With RPBE, we obtain for interstitial O at the metastable form of the coincidence interface of IrAl(110) with O-terminated α-quartz SiO2(0001) (1 solute per 1.27 nm², 10:6 surface unit cell match, twist angle 0°, SiO2 strain 1.4% and -0.6%) (remark: the same calculation in r2SCAN missed its lab check; an idealized interface, with no sites tried inside the SiO2; the partner has distorted; the clean interface may be only metastable; the conductor would break within itself first; the fracture surfaces are metastable; the bare oxygen-rich face may have a lower form) a Rice-Wang change in the work of separation per solute atom (negative if embrittling) (solute on the IrAl fracture surface) of -2.05 eV.
Calculations on F at the coherent interface of W(001) with TiN(001) (1 solute per 0.80 nm², 1:1 surface unit cell match, twist angle 0°, TiN strain 5.9% and 5.9%) with DFT (r2SCAN) (remark: this method missed its lab check; an idealized interface, with no sites tried inside the TiN; a lower, rearranged form isn't counted; the host has moments that may be an artifact) yield a Rice-Wang change in the work of separation per solute atom (negative if embrittling) (solute on the TiN fracture surface) of -4.84 eV and a change in the work of separation per area (solute on the TiN fracture surface) of -0.97 J/m².
Calculations on C at the coincidence interface of Mo(001) with TiN(001) (one solute atom per 0.79 nm², matched at 8:9 surface cells, rotated by 45°, TiN strained by -0.7% and -0.7%) with DFT (PBEsol) (remark: the same calculation in r2SCAN missed its lab check; an idealized interface, with no sites tried inside the TiN) yield a Rice-Wang change in the work of separation per solute atom (negative if embrittling) (solute on the TiN fracture surface) of 3.20 eV.
With DFT (r2SCAN), we obtain for Ta impurity at the Σ9 (221)[1-10] symmetric tilt grain boundary in body-centered cubic Mo (one solute per 0.89 nm² of boundary area) (remark: only its sign was checked against measurements) a Rice-Wang change in the work of separation per solute atom (negative if embrittling) (solute at its most stable site on either fracture surface) of 0.31 eV and a change in the work of separation per area (solute at its most stable site on either fracture surface) of 0.06 J/m².
Calculations on fluorine interstitial at the coincident-site interface joining NiAl(110) to the Si-terminated 3C-SiC(111) face (1 solute per 1.16 nm², 10:14 surface unit cell match, twist angle 10.9°, SiC strain 1.4% and -0.6%) with DFT (PBEsol) (remark: the same calculation in r2SCAN missed its lab check; an idealized interface, with no sites tried inside the SiC; includes a transfer of charge that parted faces wouldn't have) yield a Rice-Wang change in the work of separation per solute atom (negative if embrittling) (solute on the SiC fracture surface) of -3.07 eV.
With RPBE, we obtain for Cl substituting for Ni at the (011) twin boundary in MnP-type NiSi (one solute atom per 0.66 nm²) (remark: not checked against measurements; a lower, rearranged form isn't counted) a Rice-Wang change in the work of separation per solute atom (negative if embrittling) (solute at its most stable site on either fracture surface) of -4.77 eV.
Calculations on As substituting for Si at the coincidence interface of C54 TiSi2(001) with Si-terminated 3C-SiC(111) (1 solute atom/0.59 nm², supercell matching 3:7 surface cells, rotation θ = 10.7°, ε(SiC) = 1.6%, 1%, with a < b < c) with DFT (PBEsol) (remark: the same calculation in r2SCAN missed its lab check; an idealized interface, with no sites tried inside the SiC) yield a Rice-Wang change in the work of separation per solute atom (negative if embrittling) (solute on the TiSi2 fracture surface) of -0.73 eV.
Calculations on Co segregated at the Σ3 (111)[1-10] symmetric tilt grain boundary in fcc Rh (one solute per 0.75 nm² of boundary area) with DFT (PBEsol) (remark: only its sign in r2SCAN was checked against measurements) yield a Rice-Wang change in the work of separation per solute atom (negative if embrittling) (solute left where the cleavage finds it) of 0.04 eV.
With RPBE, we obtain for interstitial O at the Σ11 (113)[1-10] symmetric tilt grain boundary in fluorite NiSi2 (one solute atom per 0.72 nm²) (remark: not checked against measurements) a Rice-Wang change in the work of separation per solute atom (negative if embrittling) (solute at its most stable site on either fracture surface) of -0.67 eV.
With RPBE, we obtain for Cl substituting for Si at the coincidence interface of tetragonal WSi2(110) with Si-terminated 3C-SiC(111) (1 solute per 0.71 nm², 4:9 surface unit cell match, twist angle 0.2°, SiC strain -1.7% and -2.5%) (remark: the same calculation in r2SCAN missed its lab check; an idealized interface, with no sites tried inside the SiC; includes a transfer of charge that parted faces wouldn't have) a Rice-Wang change in the work of separation per solute atom (negative if embrittling) (solute on the SiC fracture surface) of -2.84 eV.
Calculations on Ti substituting for Sc at the Σ5 (310)[001] symmetric tilt grain boundary in L1_2-Al3Sc (one solute per 1.06 nm² of boundary area) with RPBE (remark: not checked against measurements) yield a Rice-Wang change in the work of separation per solute atom (negative if embrittling) (solute at its most stable site on either fracture surface) of 0.11 eV.
Calculations on interstitial F at the Σ3 (112)[1-10] symmetric tilt grain boundary in CsCl-type RuAl (one solute atom per 0.87 nm²) with DFT (r2SCAN) (remark: not checked against measurements; the host has moments that may be an artifact) yield a Rice-Wang change in the work of separation per solute atom (negative if embrittling) (solute at its most stable site on either fracture surface) of -3.82 eV, a change in the work of separation per area (solute at its most stable site on either fracture surface) of -0.70 J/m² and a free-surface segregation energy from an interstitial site in bulk RuAl (negative if bound) (solute at its most stable site on either fracture surface) of -5.22 eV.
Calculations on interstitial H at the coincidence interface of Al3Sc(111) with Si-terminated 3C-SiC(111) (1 solute per 1.16 nm², 4:13 surface unit cell match, twist angle 13.9°, SiC strain 4.1% and 4.1%) with DFT (PBEsol) (remark: the same calculation in r2SCAN missed its lab check; an idealized interface, with no sites tried inside the SiC; the conductor would break within itself first) yield a Rice-Wang change in the work of separation per solute atom (negative if embrittling) (solute on the Al3Sc fracture surface) of -0.37 eV.
Calculations on As on the Si site at the coincidence interface between tetragonal WSi2(110) and Ti-terminated TiN(111) (1 solute per 0.71 nm², 4:9 surface unit cell match, twist angle 0.2°, TiN strain 1.2% and 0.4%) with DFT (PBEsol) (remark: the same calculation in r2SCAN missed its lab check; an idealized interface, with no sites tried inside the TiN; the conductor would break within itself first) yield a Rice-Wang change in the work of separation per solute atom (negative if embrittling) (solute on the WSi2 fracture surface) of -0.34 eV.
Calculations on Cu (fcc) sigma-9 (221)[1-10] symmetric tilt boundary containing Zr (one solute per 0.77 nm² of boundary area) with DFT (PBEsol) (remark: only its sign in r2SCAN was checked against measurements) yield a Rice-Wang change in the work of separation per solute atom (negative if embrittling) (solute left where the cleavage finds it) of 0.53 eV.
Calculations on S at the coincidence interface of Cu(111) with Ta-terminated rock-salt TaN(111) (one solute atom per 0.72 nm², matched at 13:9 surface cells, rotated by 13.9°, TaN strained by -2.3% and -2.3%) with RPBE (remark: the same calculation in r2SCAN missed its lab check; an idealized interface, with no sites tried inside the TaN; the partner has distorted; the conductor would break within itself first) yield a Rice-Wang change in the work of separation per solute atom (negative if embrittling) (solute on the Cu fracture surface) of -0.99 eV.
Calculations on substitutional W on Ti sites at the (131) twin boundary of C54-TiSi2 (A = 0.73 nm² per solute, unit cell set with c > b > a) with RPBE (remark: not checked against measurements) yield a Rice-Wang change in the work of separation per solute atom (negative if embrittling) (solute at its most stable site on either fracture surface) of -0.11 eV.
Calculations on the Sn atom at the [1-210]-axis symmetric tilt grain boundary on the (10-11) plane of hcp Ru (one solute per 0.66 nm² of boundary area) with DFT (PBEsol) (remark: only its sign in r2SCAN was checked against measurements) yield a Rice-Wang change in the work of separation per solute atom (negative if embrittling) (solute at its most stable site on either fracture surface) of -2.52 eV.
With DFT (r2SCAN), we obtain for interstitial N in the coincidence interface between Ta-terminated WC-type TaN(0001) and Si-terminated CoSi2(111) (1 solute per 0.86 nm², 7:12 surface unit cell match, twist angle 10.9°, TaN strain -2.2% and -2.2%) (remark: this method missed its lab check; an idealized interface, with no sites tried inside the TaN; the conductor would break within itself first) a Rice-Wang change in the work of separation per solute atom (negative if embrittling) (solute on the CoSi2 fracture surface) of 1.34 eV and a change in the work of separation per area (solute on the CoSi2 fracture surface) of 0.25 J/m².
With RPBE, we obtain for nitrogen at the coincidence-lattice interface of copper (111) with the titanium-terminated (111) face of TiN (1 solute per 0.66 nm², 4:3 surface unit cell match, twist angle 30°, TiN strain -2.4% and -2.4%) (remark: the same calculation in r2SCAN missed its lab check; an idealized interface, with no sites tried inside the TiN; the conductor would break within itself first) a Rice-Wang change in the work of separation per solute atom (negative if embrittling) (solute on the Cu fracture surface) of 2.21 eV.
With RPBE, we obtain for interstitial O at the coincidence interface of Si-terminated CoSi2(111) with Ru(0001) (one solute atom per 0.86 nm², matched at 7:13 surface cells, rotated by 5.2°, Ru strained by 2% and 2%) (remark: the same calculation in r2SCAN missed its lab check; an idealized interface, with no sites tried inside the Ru; the conductor would break within itself first) a Rice-Wang change in the work of separation per solute atom (negative if embrittling) (solute on the CoSi2 fracture surface) of -0.87 eV.
With RPBE+D4, we obtain for Si substituting for Cu at the coincidence interface of Al-terminated θ-CuAl2(001) with two sheets of graphene (1.08 nm² per solute atom, 3:20 coincidence of surface unit cells, 15° in-plane rotation, strain in graphene of 3.5% and -0.4%) (remark: the same calculation in r2SCAN missed its lab check; an idealized interface, with no sites tried inside the graphene) a Rice-Wang change in the work of separation per solute atom (negative if embrittling) (solute on the CuAl2 fracture surface) of -0.03 eV.
Calculations on C at the Ir(111)/TaN(0001) coincidence interface with N-terminated WC-type TaN (1 solute per 1.02 nm², 16:13 surface unit cell match, twist angle 13.9°, TaN strain 2.7% and 2.7%) with DFT (PBEsol) (remark: the same calculation in r2SCAN missed its lab check; an idealized interface, with no sites tried inside the TaN; the fracture surfaces are metastable) yield a Rice-Wang change in the work of separation per solute atom (negative if embrittling) (solute on the TaN fracture surface) of 0.90 eV.
With RPBE+D4, we obtain for Cu solute at the Ru(0001)∥BLG coincidence-lattice interface (0.82 nm² per solute atom, 13:16 coincidence of surface unit cells, 13.9° in-plane rotation, strain in graphene of -1% and -1%) (remark: the same calculation in r2SCAN missed its lab check; an idealized interface, with no sites tried inside the graphene) a Rice-Wang change in the work of separation per solute atom (negative if embrittling) (solute on the Ru fracture surface) of 0.07 eV.
Calculations on Si at the Ru(0001)/N-terminated wurtzite AlN(000-1) coincidence interface (1 solute per 0.76 nm², 4:3 surface unit cell match, twist angle 30°, AlN strain 0.5% and 0.5%) with RPBE (remark: the same calculation in r2SCAN missed its lab check; an idealized interface, with no sites tried inside the AlN) yield a Rice-Wang change in the work of separation per solute atom (negative if embrittling) (solute on the Ru fracture surface) of -0.24 eV.
With RPBE+D4, we obtain for Si solute at the Cu(111)∥BLG coincidence-lattice interface (0.66 nm² per solute atom, 12:13 coincidence of surface unit cells, 16.1° in-plane rotation, strain in graphene of -1.5% and -1.5%) (remark: the same calculation in r2SCAN missed its lab check; an idealized interface, with no sites tried inside the graphene) a Rice-Wang change in the work of separation per solute atom (negative if embrittling) (solute on the Cu fracture surface) of -0.09 eV.
Calculations on interstitial C at the coincidence interface of B20 CoSi(001) with O-terminated α-quartz SiO2(0001) (1 solute per 1.54 nm², 8:7 surface unit cell match, twist angle 0°, SiO2 strain 2.9% and 1.8%) with DFT (PBEsol) (remark: the same calculation in r2SCAN missed its lab check; an idealized interface, with no sites tried inside the SiO2; the partner has distorted; the host has moments that may be an artifact; the interface was relaxed in a higher electronic state; the fracture surfaces are metastable; the conductor would break within itself first; the bare oxygen-rich face may have a lower form) yield a Rice-Wang change in the work of separation per solute atom (negative if embrittling) (solute on the CoSi fracture surface) of 0.41 eV.
Calculations on Si-site As at the commensurate B20 CoSi(001)/TiN(111) heterointerface, Ti-terminated on the TiN side (1 solute per 1.15 nm², 6:15 surface unit cell match, twist angle 0°, TiN strain 1.5% and -2.4%) with DFT (r2SCAN) (remark: this method missed its lab check; an idealized interface, with no sites tried inside the TiN; the host has moments that may be an artifact; the interface was relaxed in a higher electronic state; the conductor would break within itself first) yield a Rice-Wang change in the work of separation per solute atom (negative if embrittling) (solute on the TiN fracture surface) of -0.64 eV and a change in the work of separation per area (solute on the TiN fracture surface) of -0.09 J/m².
Calculations on Ir Σ5 (001) twist GB (fcc) with Si (one solute per 0.74 nm² of boundary area) with DFT (PBEsol) (remark: only its sign in r2SCAN was checked against measurements) yield a Rice-Wang change in the work of separation per solute atom (negative if embrittling) (solute at its most stable site on either fracture surface) of -1.13 eV.
With RPBE, we obtain for Al-site P at the commensurate RuAl(110)/3C-SiC(111) heterointerface, Si-terminated on the SiC side (1 solute per 1.64 nm², 13:20 surface unit cell match, twist angle 16.1°, SiC strain 0.8% and -1.3%) (remark: the same calculation in r2SCAN missed its lab check; an idealized interface, with no sites tried inside the SiC; includes a transfer of charge that parted faces wouldn't have) a Rice-Wang change in the work of separation per solute atom (negative if embrittling) (solute on the SiC fracture surface) of 1.45 eV.
With DFT (PBEsol), we obtain for H solute atom in the [001]-tilt Σ5 (210) symmetric grain boundary of bcc W (one solute per 0.90 nm² of boundary area) (remark: only its sign in r2SCAN was checked against measurements) a Rice-Wang change in the work of separation per solute atom (negative if embrittling) (solute left where the cleavage finds it) of -0.60 eV.
With DFT (PBEsol), we obtain for substitutional W on the Al site at the Σ3 (112)[1-10] symmetric tilt grain boundary of CsCl-type RhAl (one solute per 0.87 nm² of boundary area) (remark: not checked against measurements) a Rice-Wang change in the work of separation per solute atom (negative if embrittling) (solute at its most stable site on either fracture surface) of -0.53 eV.